## Ti<sub>2</sub>S<sub>2</sub>TeSe [#26]
r²SCAN+D3(BJ) results
density: 4.566 g/cm^3
average nearest-neighbor distance: 2.493 angstrom
length of lattice vector a: 3.465 angstrom
lattice constant b: 6.105 angstrom
cell length c: 12.60 angstrom
average distance from the Ti site to its 6 nearest neighbors: 2.538 angstrom